crystal, case, theory, remark, result
"freestanding HfO2 membrane with (010) faces and 5 cation layers, derived from the monoclinic P21/c polymorph", unpassivated, r²SCAN+rVV10, not checked against measurements; it may have no barrier to the lower form; only metastable; the k-mesh can miss a band edge, "electron affinity (from the bulk band edge, face with the higher vacuum level) 3.71 eV; electron affinity (from the bulk band edge, face with the lower vacuum level) 3.64 eV"
a free-standing (010) film of 6 cation layers cut from monoclinic (P21/c) Hf0.5Zr0.5O2, "Hf and Zr in alternate planes, with 1 HCl taken up on each face per 27 Å² cell", one-shot HSE06 on r²SCAN+rVV10 orbitals and geometries, not checked against measurements; sensitive to the arrangement of H; the k-mesh can miss a band edge, "electron affinity (from the bulk band edge, face with the higher vacuum level) 3.65 eV; electron affinity (from the bulk band edge, face with the lower vacuum level) 3.62 eV"
"freestanding ZrO2 membrane with (-111) faces and 8 cation layers, derived from the monoclinic P21/c polymorph", "per face and per 44 Å² cell: 4 O exchanged, each for 2 F", one-shot HSE06 on r²SCAN+rVV10 orbitals and geometries, not checked against measurements; the k-mesh can miss a band edge, "electron affinity (from the bulk band edge, mean of both faces) 4.95 eV"